Simulation summary

crystal  symmetry  method  mean atomic volume [Å³ per atom]
RbK2Cu3As2  R-3m  OFR2  24.3
Ir6SiGe  I-42m  r2SCAN-L  14.3